ordered Hf0.5Ti0.5N [P4/mmm, No. 123]
functional: r²SCAN
average linear coefficient of thermal expansion (CTE) at 100 K: 3.1 ppm/°C
average linear coefficient of thermal expansion (CTE) at 200 K: 5.7 ppm/°C
average linear coefficient of thermal expansion (CTE) at room temperature: 7.0 ppm/°C
average linear coefficient of thermal expansion (CTE) at 400 K: 7.8 ppm/°C
average linear coefficient of thermal expansion (CTE) at 500 K: 8.2 ppm/°C
average linear coefficient of thermal expansion (CTE) at 700 K: 8.6 ppm/°C

Sr3LaP3 [P213, No. 198], negative charge carriers (e⁻)
functional: r2SCAN+SOC
maximum power factor per unit relaxation time (PF/τ) for Seebeck magnitudes ≥ 100 μV/K at room temperature: 10 ×10¹⁰ W/(m K² s)

BaAg2GeTe3S [P1, No. 1], holes
functional: r2SCAN+SOC
remark: The undoped crystal's own electrons and holes change the coefficient by 10 μV/K or more up to 10¹⁹ per cm³ at 600 K and up to 10¹⁹ at 900 K, and the second set's often at heavier doping and lower temperature too. Those values, of which some even have their sign reversed, hang on the gap, and on giving electrons and holes the same relaxation time. r2SCAN usually makes a gap too narrow. HSE06 gives these bands a gap of 0.65 eV
Seebeck coefficient at 900 K and a carrier concentration of 1e+18 cm⁻³: -9 μV/K
Seebeck coefficient at 900 K and a carrier concentration of 1e+19 cm⁻³: 101 μV/K
Seebeck coefficient at 900 K and a carrier concentration of 1e+20 cm⁻³: 184 μV/K
Seebeck coefficient at 900 K and a carrier concentration of 1e+21 cm⁻³: 71 μV/K

Sr2BiAlS5 [Cmc21, No. 36]
functional: r²SCAN
phonon cut-off frequency ν_max: 500 cm⁻¹
maximum longitudinal phonon frequency at the Gamma point: 500 cm⁻¹
⟨ωph⟩: 188 cm⁻¹
first-moment Debye temperature: 361 K
largest gap in the vibrational density of states (VDOS): 26 cm⁻¹
ZPE: 35.0 meV per atom

zinc-blende GaAs [F-43m], electrons
functional: HSE06+SOC
maximum S²σ/τ at room temperature: 11 ×10¹⁰ W/(m K² s)
maximum S²σ/τ at 600 K: 38 ×10¹⁰ W/(m K² s)
maximum S²σ/τ at 900 K: 79 ×10¹⁰ W/(m K² s)

CsH2F3 [P212121, No. 19]
functional: r²SCAN
remark: signs depend on the cell's orientation
e14 component of the piezoelectric stress tensor: 0.02 C/m²
e25 component of the piezoelectric stress tensor: -0.01 C/m²
e36 component of the piezoelectric stress tensor: -0.01 C/m²

Co(VO)2(PO4)2 [P21/c, No. 14]
functional: HSE06
electronic contribution to the dielectric constant: 3.68
n: 1.92
birefringence magnitude: 0.162
reflectance R (hν < Eg): 0.099
electronic polarizability volume: 19.1 Å³ per formula unit

RbLi(NH2)2 [Pnma, No. 62], holes
functional: HSE06+SOC
maximum S²σ/τ at room temperature: 8.6 ×10¹⁰ W/(m K² s)
maximum S²σ/τ at 600 K: 10 ×10¹⁰ W/(m K² s)
maximum S²σ/τ at 900 K: 9.9 ×10¹⁰ W/(m K² s)